Simulation summary

F6 K1 Ti2 (P4/nmm, No. 129) by DFT-r2SCAN → ΔE<sub>f</sub> -3.41 eV/atom
Li2 O5 Si2 (I222, No. 23) by DFT-r2SCAN → ΔE<sub>f</sub> -2.77 eV/atom; vs measured: Li2 O5 Si2 (Ccc2): formation enthalpy -602.5 kcal/mol, or -2.903 eV/atom (298 K, crystalline, from the elements)
Cl6 Co1 Ru1 (R-3, No. 148) by r2SCAN+U → ΔE<sub>f</sub> -0.77 eV/atom
Li2 O3 Si1 (Cmc2<sub>1</sub>, No. 36) by r2SCANh → ΔE<sub>f</sub> -2.76 eV/atom; vs measured: formation enthalpy -381.2 kcal/mol (single crystal, 298 K)
Ag1 Ca1 Rb1 Te2 (I-4m2, No. 119) by HSEsol → ΔE<sub>f</sub> -1.11 eV/atom
Mn2 P1 (Pnma, No. 62) by DFT-r2SCAN → ΔE<sub>f</sub> -0.55 eV/atom
Ag2 K2 S4 Si1 (Fddd, No. 70) by r2SCAN+rVV10 → ΔE<sub>f</sub> -0.92 eV/atom
Ge2 Sr1 (P4<sub>2</sub>/mmc, No. 131) by DFT-r2SCAN → ΔE<sub>f</sub> -0.51 eV/atom
Cs3 F4 S2 Sb1 (P1, No. 1) by r2SCAN+rVV10 → ΔE<sub>f</sub> -2.18 eV/atom
Dy2B4O9 (P-1) by DFT-HSE06 → ΔE<sub>f</sub> -3.00 eV/atom
Ge2O3Cl2 (R-3) by r2SCAN+rVV10 → ΔE<sub>f</sub> -1.48 eV/atom
Ag3 Co1 F6 (P2<sub>1</sub>/c, No. 14) by r2SCAN+U → ΔE<sub>f</sub> -1.59 eV/atom
Tm2Ni8Be9 (R-3m) by DFT-PBE → ΔE<sub>f</sub> -0.34 eV/atom
Na2AgCl3 (I4/mmm) by DFT-r2SCAN → ΔE<sub>f</sub> -1.61 eV/atom
Ta1 Te1 V1 (P4/nmm, No. 129) by DFT-PBE → ΔE<sub>f</sub> -0.12 eV/atom
PbF2 (Fm-3m) by DFT-PBE → ΔE<sub>f</sub> -2.37 eV/atom; vs measured: formation enthalpy -676.13 kJ/mol (beta)